Computed values

With DFT (PBEsol), we obtain for Sr2BaAsPO8 in R3m a cell volume per atom of 13.8 Å³ per atom.
With hybrid DFT (HSE06), we obtain for Ni6Ge2Si in P-62m a DOS near EF (about ±0.2 eV) of 0.191 states/eV per atom.
Calculations on AsSCl in P-1 with DFT (LDA) (remark: doubtful: it includes the strain energy of another functional's geometry) yield an E_f of -0.48 eV per atom.
Calculations on Co2FeSi in Fm-3m with hybrid DFT (HSE06) yield a calculated E_gap of 0.00 eV.
Calculations on Ru7Si2O12 in C2/c (with the lattice vectors of Fe7Si2O12) with DFT (r2SCAN) (remark: doubtful: the cells may be in different spin or electronic states, so their differences needn't come from the stated change) yield a frequency of the lowest Γ-point optical mode (negative values denote imaginary frequencies) of -77.62 cm⁻¹.
With DD-r²SCANH, we obtain for CSe2 in Pa-3 (under 0.5 GPa) a calculated E_gap of 4.45 eV.
With DFT (PBEsol), we obtain for MnFe3Pd3Ni in Pmm2 a magnetization M of 1.71 μ_B/atom.
Calculations on Ir7Ga in Fm-3m with hybrid DFT (HSE06) yield an E_f of -0.12 eV per atom.
With PET-OMAD-S (machine-learned potential), we obtain for Zr4TaC4 in I4/m (remark: without LO-TO splitting) a highest optical phonon frequency at Γ of 641 cm⁻¹.
With DFT (r2SCAN), we obtain for CdZn3SeTe3 in Amm2 a hole conductivity effective mass (directional harmonic mean) of 0.234 mₑ.
Calculations on PbSn4S5 in R-3m (uniaxially strained by -1.2% along [0001]) with PET-OMat-S (machine-learned potential) yield an elastic strain energy of 0.430 meV atom⁻¹ and a σ_uniaxial (tensile > 0) of -0.448 GPa.
Calculations on Mg2LuTaO6 in R3 with HSEsol yield a calculated E_gap of 6.03 eV.
Calculations on Mn2CoS2O4 in Cm with r²SCAN+rVV10 yield a magnetization M of 0.72 μ_B/atom.
With PET-MAD-S 1.6+D3(BJ) (machine-learned potential), we obtain for C6H4S4 in P2_1/c (under 4.5 GPa) a frequency of the lowest Γ-point optical mode (negative values denote imaginary frequencies) of -37.93 cm⁻¹.
Calculations on TiCu3Al in Cmcm with MACE-MPA-0 (machine-learned potential) yield a frequency of the lowest Γ-point optical mode (negative values denote imaginary frequencies) of 46.40 cm⁻¹.
Calculations on ZrS in P4/nmm (uniaxially strained by -1% along [100]) with DFT (LDA) yield a DOS near EF (about ±0.2 eV) of 0.710 states/eV per atom and an average vF of 4.475 10⁵ m/s.